harmonic transition-state theory on r2SCAN+rVV10//rev-vdW-DF2 gives the reaction MoOF* → MoF* + O* on Mo(110) precovered with 7.1 N per nm² (1.12 nm² cell) (remark: the same calculation in rev-vdW-DF2 missed its lab check on clean surfaces' barriers; the layer rearranges into a higher form than its reference, and a lower one may exist; the barrier may be too high, as the path starts above the reactants' lowest state; the saddle has no imaginary mode on a rigid slab) a log10 of the forward rate constant in s⁻¹ (200 °C) of 8.3, a log10 of the forward rate constant in s⁻¹ (300 °C) of 9.0, a log10 of the forward rate constant in s⁻¹ (400 °C) of 9.5 and a log10 of the backward rate constant in s⁻¹ (300 °C, per site at unit coverages) of 4.3. harmonic transition-state theory on r2SCAN+rVV10//rev-vdW-DF2 gives the reaction Ir(acac)(CO)2* → Ir(CH3C(O)CC(CH3)O)(CO)2* + H* on Ir(111) precovered with 5.0 O per nm² (1.61 nm² cell, acac: acetylacetonate) (remark: the same calculation in rev-vdW-DF2 missed its lab check on clean surfaces' barriers) a log10 of the forward rate constant in s⁻¹ (200 °C) of 0.5, a log10 of the forward rate constant in s⁻¹ (300 °C) of 2.5, a log10 of the forward rate constant in s⁻¹ (400 °C) of 4.0, a log10 of the backward rate constant in s⁻¹ (300 °C, per site at unit coverages) of -0.6 and a log10 of the reaction probability per collision from the gas (300 °C, if the layer doesn't block it) of 0.0. harmonic transition-state theory on r2SCAN+rVV10//rev-vdW-DF2 predicts that the surface reaction CHCHCCHCHO_ads → CHCHCCHCO_ads + H_ads on single-crystal Cu(111) (remark: the same calculation in rev-vdW-DF2 missed its lab check on barriers) has a log10 of the forward rate constant in s⁻¹ (200 °C) of 5.4, a log10 of the forward rate constant in s⁻¹ (300 °C) of 6.8, a log10 of the forward rate constant in s⁻¹ (400 °C) of 7.8 and a log10 of the backward rate constant in s⁻¹ (300 °C, per site at unit coverages) of 8.7. harmonic transition-state theory on rev-vdW-DF2 predicts that the surface dissociation step Al(CH3)2Cl* + * → Al(CH3)2* + Cl* on Al/Ni-terminated NiAl(110) (remark: this method missed its lab check on barriers; the saddle has no imaginary mode on a rigid slab) has a log10 of the forward rate constant in s⁻¹ (200 °C) of 10.9, a log10 of the forward rate constant in s⁻¹ (300 °C) of 11.3, a log10 of the forward rate constant in s⁻¹ (400 °C) of 11.5, a log10 of the backward rate constant in s⁻¹ (300 °C, per site at unit coverages) of 11.9 and a log10 of the reaction probability per collision from the gas (300 °C) of 0.0.